F adatom on Ir(211) precovered with 5.5 H atoms per nm², simulation cell of 1.09 nm² in the surface plane / rev-vdW-DF2 / nearest-neighbour F_ads–Ir_surf distance: 2.13 Å